Simulation summary

Au₂TlRbSe₂ (Amm2)
functional: HSE06 hybrid DFT
computed electronic band gap: 1.7 eV

PuU₂Li₃S₆ (C2/m)
functional: HSE06 hybrid DFT
computed electronic band gap: 0.1 eV

VMnMg₃₀O₃₂ (P4/mmm)
functional: HSE06 hybrid DFT
computed electronic band gap: 3.2 eV

Np₂CdK₃O₉ (P3̄m1)
functional: HSE06 hybrid DFT
computed electronic band gap: 2.2 eV

TlCr2RhO8 (P-3m1)
functional: HSE06 hybrid DFT
computed electronic band gap: 2.4 eV

KOs(PO4)2 (R-3)
functional: HSE06 hybrid DFT
computed electronic band gap: 2.3 eV

Hf₂NpNa₃N₆ (C2/m)
functional: HSE06 hybrid DFT
computed electronic band gap: 2.0 eV

UCs₂Se₂Br₂ (I4/mmm)
functional: HSE06 hybrid DFT
computed electronic band gap: 2.0 eV